First-principles data

amorphous SiO₂ with a surface OH density of 4.1 nm⁻², band of the symmetric Si-O stretch of O bonded to C and Si (mixed with the Si-C stretch of CH2 bonded to C and Si; one mode per cell) at the reacting site after the step O-H* + Si(nPr)(OMe)3 → O-Si(nPr)(OMe)2* + MeOH, slab model with a cell area of 1.5 nm² by rev-vdW-DF2 (remark: not checked against measurements; one small patch, and a learned potential made the glass; the product may have lower forms) => IR intensity per cell from the dynamic dipole normal to the surface 55 km/mol